Computed values

N2H4 on Ir(100) | r2SCAN+rVV10//rev-vdW-DF2 (remark: the same calculation in rev-vdW-DF2 missed its lab check on binding energies) | harmonic-oscillator adsorption free energy at 10 Pa, 200 °C: -0.90 eV | harmonic-oscillator adsorption free energy at 10 Pa, 300 °C: -0.63 eV | harmonic-oscillator adsorption free energy at 10 Pa, 400 °C: -0.37 eV
amorphous In-Ga oxide (In:Ga = 1:5), O atom (bonded to 2 In and 2 Ga; 2.45 Å from the defect) at interstitial H (charge -1; as H on metal; nearest metals In at 1.8 Å, In at 2.0 Å, Ga at 2.8 Å, Ga at 2.8 Å and In at 3.2 Å) | LAK on r2SCAN geometries (remark: such values missed their lab check; a learned potential made the glass; usually not the lowest form at this charge; includes a lasting rearrangement of the glass) | ¹⁷O C_Q: 4.34 MHz
HfSiO4 in I41/amd, Fe on Hf's site, in its lowest form at each charge | r²SCAN (remark: not checked against measurements) | relaxation volume of the defect with charge -2, electron chemical potential at the VBM: 4.1 Å^3 | Ω_rel for q = -2 with E_F at the conduction-band minimum: -3.9 Å^3
Mo diffusion along the (11-22)[1-100] symmetric tilt grain boundary in hcp Ru | GGA-PBEsol (remark: the same calculation in r2SCAN missed its lab check) | migration energy of the Mo–vacancy pair on Ru sites along [1-100]: 2.15 eV | migration energy of the Mo–vacancy pair on Ru sites along [11-2-3]: 1.39 eV